Simulation summary

crystal; case; functional; remark; s-orbital spin population in the atom's PAW sphere [electrons]; α minus β p-electron population in the atom's PAW sphere [electrons]; d component of the site-projected spin magnetisation (PAW sphere) [electrons]
amorphous InGaZnO4; "In atom (neighbours O at 2.09, 2.10, 2.12, 2.13 and 2.22 Å; nearest metal Zn at 2.91 Å; 5.07 Å from the defect) at an O vacancy holding one H (charge 0; as H on metal; the missing O was bonded to 1 Ga and 2 Zn; nearest metals Ga at 1.9 Å, Zn at 1.9 Å, Zn at 2.2 Å, Zn at 3.4 Å and Ga at 3.8 Å)"; LAK on r²SCAN geometries; "a learned potential made the glass; it may ionize in a larger cell; this form is never the stable one in HSE06"; 0.006; 0.002; 0.000